Task: estimate the r2SCAN+rVV10 result for FeTlAs (Cmme).
Answer: atomic volume 21.9 A^3/atom

Task: estimate the r2SCAN+rVV10 result for NaLi(HSO4)2 (P1).
Answer: ρ 2.33 g cm⁻³, E_hull (compound itself excluded from the hull) 20 meV per atom and cohesive energy of the solid 4.24 eV atom⁻¹

Q: What does r2SCAN meta-GGA give for Ca2FeO4 (Cmce) (remark: the magnetic order is undecided)?
A: The largest atomic magnetic moment is 3.03 μ_B, the saturation magnetization is 0.53 T, the absolute value of the spin polarization at E_F is 32 % and the energy by which FM order is favored over the best competing order is 1 meV per magnetic atom.

Task: estimate the r2SCAN meta-GGA result for SrNi4Si4 (P42/nmc).
Answer: net spin moment 0.00 μB per atom

Q: What does r2SCAN meta-GGA give for Sc4Zr2Ru2Al (#71)?
A: The heat of formation is -0.37 eV atom⁻¹.

Q: What does r2SCAN meta-GGA give for YFe2Co3 (#65)?
A: The largest atomic magnetic moment is 2.90 μ_B, the saturation magnetization is 1.35 T, the absolute value of the spin polarization at E_F is 48 % and the energy by which FM order is favored over the best competing order is 133 meV per magnetic atom.

Q: What does r2SCAN+U give for Na3Cr3TiO8 (#166)?
A: The net spin moment is 0.00 μB per atom.

Q: What does r2SCAN+U give for Cd2CoFeO6 (#2)?
A: The heat of formation is -1.13 eV atom⁻¹.

Q: What does HSE06 hybrid DFT give for Lu4P2S3 (#8)?
A: The theoretical smallest direct gap is 1.60 eV.

Q: What does r2SCAN meta-GGA give for orthorhombic FeGaO3 (Pna21)?
A: The heat of formation is -1.87 eV atom⁻¹.

Q: What does HSEsol give for Sr2AsI (#166)?
A: The theoretical band-gap energy is 2.06 eV.

Task: estimate the r2SCAN meta-GGA result for Ba2RuO3(BO3) (P63mc).
Answer: heat of formation -2.36 eV atom⁻¹

Task: estimate the r2SCANh result for BeScAlS4 (#62).
Answer: atomic volume 19.4 A^3/atom

Task: estimate the DFT (PBE) result for trirutile LiNiFeF6 (#102).
Answer: net spin moment 0.33 μB per atom

Q: What does HSE06 hybrid DFT give for Cs2Cu2SnSe4 (#21)?
A: The atomic volume is 30.3 A^3/atom.

Q: What does HSE06 hybrid DFT give for ScIrS3 (#62)?
A: The theoretical smallest direct gap is 1.70 eV.